Q: What does r²SCAN give for intermetallic BaAu$_2$ZnAl (#119)?
A: The free-carrier plasma frequency is 4.86 eV, the root mean square (RMS) electron velocity on the Fermi surface is 6.64 ×10⁵ m/s, the interconnect figure of merit ρλ is 14.9 ×10⁻¹⁶ Ω m², the minimum plasma energy ħω_p is 3.31 eV, the ħω_p (max) is 5.47 eV and the ρλ along the most favorable axis is 11.7 ×10⁻¹⁶ Ω m².